Simulation summary

tetragonal Ge2HfZrO6 in P4/mmm, No. 123 by MACE-MPA-0 (machine-learned potential) → energy of formation -2.20 eV/atom
orthorhombic ordered LuIn1.5Al1.5 in Pmm2, No. 25 by WC → volume 20.6 Å³/atom
orthorhombic TiMgGeO5 in Amm2, No. 38 by r²SCAN+rVV10 (remark: doubtful) → hole mass (harmonic mean over directions) 1.121 m_e
cubic PdCo3Fe4 in Im-3m, No. 229 by GGA-PBEsol → volume 11.7 Å³/atom
wurtzite cadmium selenide by r²SCAN+D4 → calculated band gap 1.11 eV; vs measured: band gap 1.74 eV (hexagonal)
monoclinic ordered SnS1.25Se0.75 in Cm, No. 8, Cm ordering, 50% unlike pairs by PBE+D3(BJ) → volume 23.8 Å³/atom
ZrGeO4 in Cmmm by GGA-PBEsol → bulk modulus 218 GPa; vs measured: ZrGeO4 (I41/a): bulk modulus 238 GPa
orthorhombic AlIn3N2Sb2 in Pmm2, No. 25, [010] axis strained uniaxially by -0.8% by GGA-PBEsol → volume 21.9 Å³/atom
orthorhombic CsCNS in Pnma, No. 62, (001) in-plane biaxial strain of +1%, no out-of-plane cell relaxation by r2SCAN meta-GGA → hole mass (harmonic mean over directions) 4.857 m_e
Cs2MnS2 in Ibam, -1.5% uniaxial strain along [001] by PET-OMat-S+D3(BJ) (machine-learned potential) → energy relative to the unstrained cell 1.005 meV/atom, uniaxial stress, positive in tension -0.675 GPa
orthorhombic NbTiSi4 in F222, No. 22 by GGA-PBEsol → lattice constant a 4.782 Å, lattice constant b 8.254 Å, lattice constant c 8.571 Å, density 4.970 g/cm³, mean distance to the nearest neighbour 2.533 Å
monoclinic HfGeSi4N8 in Pm, No. 6, under biaxial strain of -2.4% in the (001) plane by GFN1-xTB (tight binding) → volume 11.7 Å³/atom